Simulation summary

| Compound | System | Theory | Remark | Result |
|---|---|---|---|---|
| free-standing (010) slab of polar orthorhombic (Pca21) HfO2 with 6 cation layers | c as the polar axis, uptake of 2 HF per surface in a 26 Å² cell | r²SCAN on r²SCAN+rVV10 geometries | not checked against measurements; the bare film is only metastable | E_ads per HF on the clean slab (negative if exothermic) -2.502 eV |
| free-standing (110) slab of tetragonal (P42/nmc) Hf0.5Zr0.5O2 with 6 cation layers | orientation given in the axes of a 3.6 × 3.6 × 5.2 Å cell, Hf planes alternating with Zr planes, 4 H2O per surface, in-plane cell area 26 Å² | one-shot HSE06 on r²SCAN+rVV10 orbitals and geometries | the same calculation in r2SCAN+rVV10 missed its lab check; the bare film is only metastable | E_ads per H2O on the clean slab (negative if exothermic) -1.060 eV |
| a free-standing (101) film of 8 cation layers cut from polar orthorhombic (Pca21) ZrO2 | polar axis c, with 3 H2O taken up on each face and 1 × (H⁺ taken off on the positive face and H⁺ added on the negative face) per 37 Å² cell | one-shot HSE06 on r²SCAN+rVV10 orbitals and geometries | not checked against measurements; the bare film is only metastable | reaction energy ΔE_rxn for H2O uptake (per cell, bare-film reference, negative if downhill) -8.384 eV |